Calculated properties

Hf3Ta2S3Se7 in #156 was studied in r2SCAN+D3(BJ), where its DOS within ~0.4 eV of EF equals 0.310 states/eV per atom. a (100)-oriented Ti2RhSi2 surface in #127 (9.1 Å film) was studied in MACE-MPA-0 (machine-learned potential), where its surface energy equals 2.15 J m-2. Ra2LuSbO6 in Fm-3m was studied in HSE06, where its computed largest energy gap near the Fermi level equals 5.063 eV and its computed HOMO-LUMO gap equals 5.063 eV. A Si-on-Ga substitution (SiGa) in In5Ga3As8 in #146 (1 in 6) was studied in HSE06, where its computed HOMO-LUMO gap equals 0.000 eV. Within r2SCAN, a neutral Ga-on-Si antisite (4-fold site) in Ba2GaAl4Si3 in P-4m2 (40-atom cell, from the pure elements) is found to have a ΔEf of -0.48 eV. An Ag-on-Bi substitution (AgBi) in Nb3Bi in #223 (1 in 8) was studied in optPBE-vdW, where its substitutional energy equals 1.28 eV. Within HSE06, a slab model of the (010) surface of ScHf5C6 (about 10 Å thick ({110} on the underlying cubic axes), with Ta for the outermost Hf) is found to have a DOS within ~0.2 eV of EF of 0.354 states/eV per atom. A Zr-on-Y substitution (ZrY) in YSc2 in #164 (1 in 9) was studied in r2SCAN+D3(BJ), where its DOS within ~0.4 eV of EF equals 1.602 states/eV per atom. A neutral vanadium-on-Ti antisite defect (site 1 of 2) in Ti3VN4 in #65 (32-atom cell) was studied in r2SCAN, where its DOS within ~0.4 eV of EF equals 0.514 states/eV per atom. a (100)-oriented SnHg3Se4 surface in #121 (15.7 Å film) was studied in HSE06, where its computed lowest direct bandgap equals 0.715 eV. Within PBEsol, CaCu2GeS4 in #121 is found to have a second-order elastic constant C13 of 61.69 GPa, a second-order elastic constant C33 of 60.40 GPa, a second-order elastic constant C44 of 21.00 GPa, a VRH Poisson's ratio of 0.393, an isotropic aggregate VP of 4.792 km/s and a speed of sound (shear waves, polycrystal) of 2.013 km/s. The (010) surface of Cs2Pb2STe2 in C2/m (13.1 Å film) was studied in r2SCAN, where its surface energy equals 0.19 J m-2.